TiVMo2N4 [P-6m2, hexagonal], 1:1 superlattice; revTPSS; computed band gap 0.00 eV
AlGaO3 [Cm, monoclinic], 1:1 superlattice; PBEsol; average distance from Al to its 4 nearest neighbors 1.769 Å; average distance from Ga to its 4 nearest neighbors 1.851 Å
PbBi2Te4, sheet, two layers, parallel, Te over Bi; HSE06; E_vac − E_VBM 5.45 eV
Ir2Cu3Ni3 [P2/m], 3 + 3 superlattice; PBE; volume 12.5 A^3/atom
InBiPBr, free-standing 2D crystal, 2L, θ = 180°, Bi atop P; HSE06; computed band gap 0.00 eV
GeBi2Te4, free-standing 2D crystal; PBEsol (remark: doubtful); E_vac − E_VBM 4.66 eV
ordered In0.5Al0.5Sb0.25As0.5P0.25 [Pmm2, orthorhombic], 3:3 superlattice; PBE (remark: doubtful: the gap is so narrow that the bands may be inverted); electron effective mass 0.05 mₑ
ZrNbTi2Ge4 [Pmmm], 1 + 1 superlattice; PBE (remark: doubtful: it includes the strain energy of another functional's geometry); enthalpy of formation -0.43 eV per atom
Bi2ScFeO6 [R3, rhombohedral], 1:1 superlattice; PBE (remark: doubtful); hole effective mass (harmonic mean over directions) 3.128 mₑ
KTlOSe [Pmm2, orthorhombic]; PBE+D3(BJ); N(E) within ~0.4 eV of EF 0.252 states/eV per atom
TiPtSi [F-43m]; GW (G0W0@PBE); computed band gap 1.34 eV
ZrAsBr, free-standing 2D crystal, 180°-twisted bilayer, As-on-As stacking; HSE06@PBE (remark: doubtful); electron affinity (EA) 3.23 eV
TiSnSi2Ge4 [P-42m, tetragonal], 1:1 superlattice; LDA; N(E) within ~0.4 eV of EF 0.337 states/eV per atom
MoSeTe, sheet, two layers, parallel, Te over a hollow; revPBE (remark: doubtful); electron affinity (EA) 4.64 eV
CdHgZn2S2Se2 [P3m1], 1 + 1 superlattice; LDA (remark: doubtful: it includes the strain energy of another functional's geometry); enthalpy of formation -0.57 eV per atom
ordered In0.25Ga0.25Al0.5As0.75Sb0.25 [P2_1, monoclinic], 2:2 superlattice; HSE06@PBE; computed band gap 1.29 eV
MnPtTeSe [Pma2], 2 + 2 superlattice; r2SCAN; magnetization M 0.92 Bohr magnetons per atom
WSSe, free-standing 2D crystal, 2L, parallel, top-layer Se over bottom-layer S; PBE+D3(BJ) (remark: doubtful); E_vac − E_VBM 5.77 eV
SnS2, sheet, two layers, parallel, S over a deeper S; HSE06@PBE; computed band gap 2.29 eV
InTe, free-standing 2D crystal, parallel-stacked bilayer, Te on top of Te; HSE06; electron affinity (EA) 3.72 eV
TaMoN2 [P-6m2, hexagonal]; PET-OMat-S (machine-learned potential); VRH shear modulus G 184.1 GPa; Hill-averaged Young's modulus 470.5 GPa; elastic stiffness constant C11 601.5 GPa; elastic stiffness constant C12 211.5 GPa; elastic stiffness constant C13 222.0 GPa; elastic stiffness constant C33 673.3 GPa
Be4CuMg [F-43m]; PBE; volume 10.2 A^3/atom
PbZnO2 [P4mm, tetragonal]; rev-vdW-DF2; enthalpy of formation -1.18 eV per atom
MoTe2, free-standing 2D crystal, bilayer, parallel stacking, Te above a hollow site; HSE06; computed band gap 1.50 eV